DFT results

compound & symmetry & case & theory & remark & result \\
\hline
clean α-Al2O3(0001) slab & - & C atom (in C11H10Co2O5; bonded to 2 C and 2 Co) of the adsorbed product of the step CCTBA → CO* + C11H10Co2O5* (CCTBA dissociates at its Co-C bond), coverage 0.73 per nm² & r²SCAN ΔSCF on r²SCAN+rVV10 geometries & not checked against measurements; the product may have lower forms & core-level C 1s binding-energy shift (relative to C bonded to 2 C and 2 Co in gaseous CCTBA) -0.68 eV; initial-state part of the C 1s shift (relative to C bonded to 2 C and 2 Co in gaseous CCTBA) 0.12 eV; final-state (screening) part of the C 1s shift (relative to C bonded to 2 C and 2 Co in gaseous CCTBA) -0.80 eV \\
hydroxylated monoclinic HfO2(-111) surface (2.3 terminal OH/nm², 2.3 bridging OH/nm²) & - & C atom (in C4H10O3P; bonded to 2 H and 2 C; one of 2 alike) of reacted BuPO3H2 (split into C4H10O3P (on Hf) and H (on O)), coverage 0.76 per nm² & r²SCAN ΔSCF on r²SCAN+rVV10 geometries & not checked against measurements; other products may be lower & core-level C 1s binding-energy shift (relative to C bonded to 2 H and 2 C in gaseous BuPO3H2, a mean over 2 such atoms) -0.27 eV; initial-state part of the C 1s shift (relative to C bonded to 2 H and 2 C in gaseous BuPO3H2, a mean over 2 such atoms) 0.44 eV; final-state (screening) part of the C 1s shift (relative to C bonded to 2 H and 2 C in gaseous BuPO3H2, a mean over 2 such atoms) -0.71 eV \\
adsorbate-free Ir(111) & - & C atom (bonded to H and 2 C, and to Ir of the surface; one of 3 alike) of intact adsorbed HfCp(NMe2)3, coverage 0.98 per nm² & RPBE ΔSCF on r²SCAN+rVV10 geometries & not checked against measurements; partly dissociated, with a bond stretched by over 18% & core-level C 1s binding-energy shift (relative to C bonded to H, 2 C and Hf in gaseous HfCp(NMe2)3, after adding the adsorbate-free surface's work function) -0.77 eV \\
bare Cu(111) & - & C atom (in C3H9Si; bonded to 3 H and Si; one of 3 alike) of the adsorbed product of the step SiHMe3 → SiMe3* + H*, coverage 1.14 per nm² & r²SCAN ΔSCF on r²SCAN+rVV10 geometries & not checked against measurements; the product may have lower forms & core-level C 1s binding-energy shift (relative to C bonded to 3 H and Si in gaseous SiHMe3, after adding the adsorbate-free surface's work function) -1.51 eV; initial-state part of the C 1s shift (relative to C bonded to 3 H and Si in gaseous SiHMe3, after adding the adsorbate-free surface's work function) 0.80 eV; final-state (screening) part of the C 1s shift (relative to C bonded to 3 H and Si in gaseous SiHMe3, after adding the adsorbate-free surface's work function) -2.31 eV \\
clean TiN(100) slab & - & C atom (in C5H5Ni; bonded to H, 2 C and Ni; one of 5 alike) of reacted NiCp2 (split into C5H5Ni (on N) and C5H5 (on Ti)), coverage 0.86 per nm² & r²SCAN ΔSCF on r²SCAN+rVV10 geometries & not checked against measurements; other products may be lower & core-level C 1s binding-energy shift (relative to C bonded to 4 H in gaseous CH4, after adding the adsorbate-free surface's work function) -3.24 eV; initial-state part of the C 1s shift (relative to C bonded to 4 H in gaseous CH4, after adding the adsorbate-free surface's work function) 0.40 eV; final-state (screening) part of the C 1s shift (relative to C bonded to 4 H in gaseous CH4, after adding the adsorbate-free surface's work function) -3.64 eV \\
4H-silicon carbide & P63mc, #186 & C self-interstitial paired with a vanadium atom occupying a Si lattice site, 4H polytype, charge -1, on the Si site with 4 C at 1.88 to 1.89 Å and the C site with 4 Si at 1.89 Å, atom: C with 3 Si at 1.81 to 1.83 Å and 1 V at 2.01 Å, 2.0 Å from the defect & HSE06 ΔSCF on r²SCAN geometries & such values missed their lab check & core-level C 1s binding-energy shift (relative to the same site in the perfect crystal) -1.40 eV; core-level C 1s binding-energy shift (relative to the mean over C's sites in the perfect crystal) -1.43 eV \\
hydroxylated m-ZrO2(-111) at a bridging OH coverage of 4.5 nm⁻² & - & C atom (bonded to 3 H and N; one of 8 alike) of intact adsorbed Ti(NMe2)4, coverage 0.75 per nm² & HSE06 ΔSCF on r²SCAN+rVV10 geometries & not checked against measurements; a bond of the surface opens & core-level C 1s binding-energy shift (relative to C bonded to 3 H and N in gaseous Ti(NMe2)4, a mean over 8 such atoms) -0.85 eV \\
clean p(2×2)-reconstructed Si0.5Ge0.5(100) surface with asymmetric dimers & - & C atom (in CH3In; bonded to 3 H and In) of reacted InMe3 (split into CH3In (on Ge and Si), CH3 (on Ge) and CH3 (on Si)), coverage 0.82 per nm² & HSE06 ΔSCF on r²SCAN+rVV10 geometries & not checked against measurements; one random arrangement of the alloy; other products may be lower & core-level C 1s binding-energy shift (relative to C bonded to 3 H and In in gaseous InMe3) -0.89 eV \\
clean Si(100)-p(2×2) surface with asymmetric dimers & - & C atom (bonded to 3 H and C; one of 3 alike) of intact adsorbed tBuNH2, coverage 0.85 per nm² & HSE06 ΔSCF on r²SCAN+rVV10 geometries & not checked against measurements & core-level C 1s binding-energy shift (relative to C bonded to 3 H and C in gaseous tBuNH2) -0.13 eV \\
adsorbate-free Co(0001) & - & C atom (bonded to 2 H, C and Al; C-C 1.53 Å, C-Al 1.98 Å) of intact adsorbed AlEt3, coverage 1.19 per nm² & r²SCAN ΔSCF on r²SCAN+rVV10 geometries & not checked against measurements; partly dissociated, with a bond stretched by over 18%; at best metastable, as a reacted form is lower & core-level C 1s binding-energy shift (relative to C bonded to 2 H, C and Al in gaseous AlEt3, after adding the adsorbate-free surface's work function) -0.99 eV; initial-state part of the C 1s shift (relative to C bonded to 2 H, C and Al in gaseous AlEt3, after adding the adsorbate-free surface's work function) 0.94 eV; final-state (screening) part of the C 1s shift (relative to C bonded to 2 H, C and Al in gaseous AlEt3, after adding the adsorbate-free surface's work function) -1.93 eV \\
α-cristobalite SiO2 (101) with silanol number αOH = 4.9 nm⁻² (single silanols) & - & C atom (in C12H14O3Y; bonded to 3 C and Y; C-C 1.41 to 1.50 Å, C-Y 2.69 Å) of the adsorbed product of the step O-Y(MeCp)2* + O3 → O-Y(MeCp)(MeCpO3)* (earlier: Y(MeCp)3 binds at O-H and loses MeCp as MeCpH), coverage 0.61 per nm² & PBEsol ΔSCF on r²SCAN+rVV10 geometries & not checked against measurements; the product may have lower forms & core-level C 1s binding-energy shift (relative to C bonded to 3 C and Y in gaseous Y(MeCp)3) -0.22 eV \\
bare GaAs(110) & - & C atom (bonded to 3 H and Si; one of 6 alike) of intact adsorbed SiMe3(NHSiMe3), coverage 0.74 per nm² & HSE06 ΔSCF on r²SCAN+rVV10 geometries & not checked against measurements & core-level C 1s binding-energy shift (relative to C bonded to 3 H and Si in gaseous SiMe3(NHSiMe3)) 0.04 eV \\
adsorbate-free Rh(111) & - & C atom (in C8H13Pt; bonded to H, 2 C and Pt; one of 4 alike) of the adsorbed product of the step Pt(MeCp)Me3 → Pt(MeCp)Me2* + Me*, coverage 1.01 per nm² & RPBE ΔSCF on r²SCAN+rVV10 geometries & not checked against measurements; the product may have lower forms; a charge-transfer final state, so the main line may lie higher & core-level C 1s binding-energy shift (relative to C bonded to H, 2 C and Pt in gaseous Pt(MeCp)Me3, C-C 1.43 Å, C-Pt 2.33 Å, after adding the adsorbate-free surface's work function) -0.81 eV \\
adsorbate-free W(110) & - & C atom (in C8H13Pt; bonded to H and 2 C, and to 2 W of the surface; one of 2 alike) of reacted Pt(MeCp)Me3 (split into C8H13Pt (on W) and CH3 (on W)), coverage 0.88 per nm² & RPBE ΔSCF on r²SCAN+rVV10 geometries & not checked against measurements; other products may be lower & core-level C 1s binding-energy shift (relative to C bonded to H, 2 C and Pt in gaseous Pt(MeCp)Me3, a mean over 4 such atoms, after adding the adsorbate-free surface's work function) -1.01 eV \\
bare InAs(110) & - & C atom (in C2H6N; bonded to 3 H and N; one of 2 alike) of the adsorbed product of the step Hf(NMe2)4 → Hf(NMe2)3* + NMe2*, coverage 0.64 per nm² & HSE06 ΔSCF on r²SCAN+rVV10 geometries & not checked against measurements; the product may have lower forms & core-level C 1s binding-energy shift (relative to C bonded to 3 H and N in gaseous Hf(NMe2)4, a mean over 8 such atoms) -1.61 eV \\
GaN (10-10) face with all top gallium sites singly occupied by NH2 and all top nitrogen sites singly occupied by hydrogen & - & C atom (in C2H3O2, which has no bond to the surface; bonded to 3 H and C) of reacted acetic acid (split into C2H3O2 (with no bond to the surface) and H (on N)), coverage 1.01 per nm² & r²SCAN ΔSCF on r²SCAN+rVV10 geometries & not checked against measurements; other products may be lower & core-level C 1s binding-energy shift (relative to C bonded to 3 H and C in gaseous AcOH) -2.41 eV; initial-state part of the C 1s shift (relative to C bonded to 3 H and C in gaseous AcOH) -1.08 eV; final-state (screening) part of the C 1s shift (relative to C bonded to 3 H and C in gaseous AcOH) -1.33 eV \\
Ru(0001)-(1×1)-H with H in all fcc hollows & - & C atom (bonded to 2 H and 2 C) of intact adsorbed (3-aminopropyl)triethoxysilane, coverage 0.63 per nm² & r²SCAN ΔSCF on r²SCAN+rVV10 geometries & not checked against measurements; at best metastable, as a reacted form is lower; the hole is probably overscreened in this small cell & core-level C 1s binding-energy shift (relative to C bonded to 2 H and 2 C in gaseous APTES, after adding the adsorbate-free surface's work function) 0.07 eV; final-state (screening) part of the C 1s shift (relative to C bonded to 2 H and 2 C in gaseous APTES, after adding the adsorbate-free surface's work function) -1.34 eV \\
SiO2 on 4H-SiC(11-20) & - & C atom (bonded to 3 Si at 1.78 to 1.81 Å; 2.0 Å from the defect's centre; 5.4 Å into the 4H-SiC from the interface) at a Si vacancy (charge -2; spin moment 2 μB; 3.8 Å into the 4H-SiC from the interface) in a stack & r²SCAN ΔSCF on HSE06 geometries & atoms' shifts narrowly missed their lab check; one small model of the interface; the mean of any spin-split line & core-level C 1s binding-energy shift (relative to the same atom without the defect) -2.53 eV \\